Compound & Symmetry & Method & Remark & Formation energy [eV/atom] \\
\hline
NbRuCo₄ & F-43m, #216 & PBEsol & - & -0.1 \\
ZnTi₂Te₄ & C2/m, #12 & PBEsol & - & -0.6 \\
BaTeCl6 & C2 & WC & doubtful & -1.5 \\
ScPd₃B & Pm-3m, #221 & r2SCAN & - & -0.6 \\